Computed values

[rev-vdW-DF2] hydroxylated (101) face of α-cristobalite SiO₂ with 4.9 OH nm⁻² present as single silanols, band of the antisymmetric C-H stretch of CH3 bonded to O (2 modes per cell) at the reacting site after the step O-H* + Hf(MeCp)2Me(OMe) → O-Hf(MeCp)Me(OMe)* + MeCpH, cell area 1.6 nm² (remark: the product may have lower forms): average length of the stretching bonds = 1.104 Å